Simulation summary

Compound	System	Theory	net Bader charge of the reacting Cu atom at the TS [e]	net Bader charge of the reacting O atom at the TS [e]	net Bader charge of the reacting Hf atom at the TS [e]	net Bader charge of the reacting Cl atom at the TS [e]
clean Cu(111) surface	reaction [C2F3O2]* + HfCl4 → Cl* + [C2F3O2]HfCl3* at a full inhibitor layer of CF3COOH (bound by CF3COOH → C2O2F3* + ½ H2; 6.1 per nm²), less one molecule per cell,, 1.48 nm² supercell	r2SCAN+rVV10	0.12	-1.27	2.51	-0.57